Simulation summary

We ran r²SCAN on an H atom (neighbours In at 1.85 Å (which has 4 O), In at 1.90 Å (4 O); nearest O at 2.59 and 2.60 Å) at interstitial H (charge -1; as H on metal; nearest metals In at 1.8 Å, In at 1.9 Å, Ga at 3.1 Å, Ga at 3.2 Å and Zn at 3.4 Å) in amorphous InGaZnO4 (remark: such values missed their lab check, which had only other elements; a learned potential made the glass; usually not the lowest form at this charge; includes a lasting rearrangement of the glass) and found that its ²H quadrupole coupling C_Q (eQV_zz/h) is 0.062 MHz and its quadrupolar asymmetry is 0.33.